Simulation summary

rhombohedral Ba₂La₄SO₇ (R3m, No. 160) / DFT-PBEsol / ε(0) 21.7